Computed values

bare β-Si3N4(0001), reaction AlMe2* → AlMe* + Me* (further dissociation; following AlMe3 → AlMe2* + Me*; the grafted Al is bonded to three N and one Si of the surface), cell area 1.50 nm²
functional: r2SCAN+rVV10
remark: a ligand had already left the adsorbed group, unlike in the equation; the starting fragment isn't quite the equation's
saddle-point distance R(C···Si) of the bond formed in the reaction: 2.67 Å
saddle-point distance R(Al···C) of the bond broken in the reaction: 1.99 Å